Computed values

HSE06 gives CoPd4Ni2Cu in P4mm (+2% biaxial strain in the (001) plane, other dimensions held) (remark: doubtful: it relaxed to a cell whose proportions differ from the given one's by over 8%) a calculated bandgap energy of 0.00 eV.
rMS-RPBEl gives MgSnZnSe3 (magnesium tin zinc selenide) in P3m1, no. 156 (keeping the CdSnZnSe3 lattice) a calculated bandgap energy of 0.00 eV.
rev-vdW-DF2 predicts that Ge4Sb2Te7 in R-3m, no. 166 has a calculated bandgap energy of 0.28 eV.
HSE12s predicts that L10 NiFe in P4/mmm, no. 123 (shear strain of +6.75% between the [001] and [110] directions) has a calculated bandgap energy of 0.00 eV.